Computed values

BLYP+D3 run on BaGa2As2 [P2_1/c, monoclinic], (010) surface plane, 4.9-Å-thick slab finished: E_vac − E_CBM = 2.29 eV
DFT (PBEsol) run on Sc3CuAu2Si3 [Amm2, orthorhombic] finished: density of states within about 0.4 eV of the Fermi energy = 0.264 states/eV per atom, ΔE_mix vs. P31m ScCuSi and P31m ScAuSi = -5.633 meV per atom
HSE06 hybrid DFT run on SiGe3H, atomically thin sheet, Br substituted for the outermost H atoms finished: theoretical Eg^dir = 0.946 eV
DFT-LDA run on As2Te3 [C2/m], sheet, 2 layers finished: E_vac − E_CBM = 4.36 eV
HSE06@PBE run on AuHO2 [Pmn2_1, orthorhombic], atomically thin sheet, 2 monolayers finished: theoretical Eg^dir = 3.302 eV
vdW-DF2 run on SiGe [Pmma], (001) surface, 16.8 Å film, hydrogen-capped finished: E_vac − E_CBM = 4.07 eV
DFT (PBEsol) run on ordered TiPtGe0.5Si0.5 [R3m, rhombohedral] finished: Debye temperature from elastic constants = 348.1 K
DFT (PBE) run on ordered AlAs0.5P0.5 [P-4m2, tetragonal], Se_P, 1 in every 8 substituted (remark: doubtful: it includes the strain energy of another functional's geometry) finished: energy of substitution = 0.74 eV
DFT (PBE) run on double perovskite strontium magnesium tungstate [I4/m, tetragonal], (100) surface plane, 11.3-Å-thick slab finished: surface energy σ = 1.20 J/m2
DFT (PBE) run on FeB-type titanium monosilicide [Pnma, orthorhombic], (001) surface plane, 5.0-Å-thick slab finished: average distance from each atom to its closest neighbor = 2.476 angstrom, separation of the film's two opposite outermost atomic planes = 4.358 angstrom, separation of the closest pair of atoms = 2.390 angstrom
rev-vdW-DF2 run on MoTaTe4 [P-6m2, hexagonal], neutral Va_Te (next to 3 Mo), calculated in a cell of 24 atoms (remark: doubtful: the cells may differ in a second way, such as a distortion that only some of them made, so their differences needn't come from the stated change) finished: largest displacement of a host atom = 0.126 angstrom
DFT-LDA run on ordered In0.25Ga0.25Al0.5Sb [P1, triclinic], Mg_In, 1 in every 4 substituted finished: theoretical largest Eg near the Fermi energy = 0.435 eV, theoretical energy gap between occupied and unoccupied states = 0.000 eV